First-principles data

Within LAK on r2SCAN geometries, an In atom (bonded to 6 O; 3.04 Å from the defect) at an O vacancy holding two H (charge 0; as two H on metals; the missing O was bonded to 1 In, 1 Ga and 2 Zn; nearest metals Ga at 1.9 Å, Zn at 2.1 Å, Zn at 3.1 Å, In at 3.3 Å and In at 3.4 Å) in amorphous phase of InGaZnO4 (270 K/ps quench) (remark: such values missed their lab check, which had only other elements; a learned potential made the glass; includes a lasting rearrangement of the glass) is found to have a quadrupole coupling C_Q of ¹¹⁵In of 102 MHz.